DFT results

Task: estimate the ωB97X-D3(BJ) result for gaseous SiF3(OiPr)⁻ (doublet, anion of: trifluoro(isopropoxy)silane) (remark: the ion is at best metastable).
Answer: ∠(F–Si–O)_max 106 degrees